Computed values

According to GFN1-xTB (tight binding), CuAu-ordered Ga2AsP in P-4m2 has an energy of mixing from GaAs and GaP in the F-43m structure of -20.54 meV/atom.